Computed values

MgLa<sub>9</sub>Sn<sub>2</sub> [No. 123], neutral Sn-site vacancy, supercell of 24 atoms by r2SCAN+SOC (remark: doubtful: the average over energy may be far from the value at the Fermi level itself, and can even change the other way) -> density of states within about 0.4 eV of the Fermi level 1.350 states/eV per atom
Pt<sub>3</sub>Al [No. 127], Bi on the Al site, substituted fraction x = 1/8 by GAM -> density of states within about 0.4 eV of the Fermi level 0.563 states/eV per atom
TaW<sub>4</sub>N<sub>5</sub> [No. 187], neutral W-site vacancy (site 2 of 2), supercell of 40 atoms by DFT-HSE06 -> density of states within about 0.4 eV of the Fermi level 0.312 states/eV per atom
Nb<sub>6</sub>C<sub>3</sub>N [No. 146], neutral C-site vacancy (site 2 of 3), supercell of 40 atoms by DFT-HSE06 -> density of states within about 0.4 eV of the Fermi level 0.335 states/eV per atom
Sr<sub>2</sub>Cu<sub>3</sub>O<sub>5</sub> [No. 65] by DFT-r2SCAN -> density of states within about 0.4 eV of the Fermi level 0.253 states/eV per atom
Mg<sub>9</sub>Si<sub>5</sub> [No. 176], Pb on the Mg site (4-fold site), substituted fraction x = 1/18 by r2SCAN+rVV10 -> density of states within about 0.4 eV of the Fermi level 0.143 states/eV per atom
IrZnIn<sub>2</sub> [No. 194], neutral antisite Ir on the In sublattice, supercell of 32 atoms by DFT-PBEsol -> density of states within about 0.4 eV of the Fermi level 0.334 states/eV per atom
L12 Ni<sub>3</sub>Ge, Re on the Ni site, substituted fraction x = 1/24 by r2SCAN+rVV10 -> density of states within about 0.4 eV of the Fermi level 0.722 states/eV per atom
Mo2TiWS8 [Imm2, #44], neutral antisite W on the Mo sublattice, simulation box of 24 atoms by r2SCAN+D3(BJ) -> density of states within about 0.4 eV of the Fermi level 0.251 states/eV per atom
AuSe6Br2 [P-1], Cl substituting for Br, 1 in 6 by r2SCAN+D3(BJ) (remark: doubtful: the average over energy may be far from the value at the Fermi level itself, and can even change the other way) -> density of states within about 0.4 eV of the Fermi level 0.291 states/eV per atom
ZrPd<sub>12</sub>Bi<sub>3</sub> [No. 123], neutral Kr interstitial, supercell of 32 atoms by SOGGA (remark: doubtful: the average over energy may be far from the value at the Fermi level itself, and can even change the other way) -> density of states within about 0.4 eV of the Fermi level 0.452 states/eV per atom
NbFe<sub>2</sub> [No. 227], neutral antisite Nb on the Fe sublattice, supercell of 24 atoms by DFT-r2SCAN -> density of states within about 0.4 eV of the Fermi level 0.933 states/eV per atom, spin polarisation near the Fermi level 26.72 %, net spin moment of the cell 32.65 μB, largest spin moment on one atom 2.472 μB